DFT results

compound  symmetry  case  functional  result
(100)-oriented BaZn₂AlGe surface  I4mm  11.1 Å thick  DFT-r2SCAN  mean nearest-neighbour distance 2.754 Å; z_max − z_min of the slab's atomic positions 9.245 Å; minimum interatomic distance 2.530 Å
HfTi₅Nb₂N₈  I4/mmm  iron-on-titanium substitution (Fe_Ti) (site 1 of 2), 20% Fe doping  optB88-vdW  density of states within about 0.4 eV of the Fermi energy 0.445 states/eV per atom; spin polarisation near the Fermi level -0.65 %; net magnetic moment of the simulation cell (spin only) 2.66 Bohr magnetons; maximum site-projected spin moment 2.578 Bohr magnetons
Sc₂ZrS  C2/m  -  DFT-PBEsol  Debye temperature (elastic) 303.8 K
Sc3TiN4  Cmmm  neutral Sc vacancy (site 2 of 2), 32-atom cell, from the pure elements  DFT-PBEsol  formation energy 6.30 eV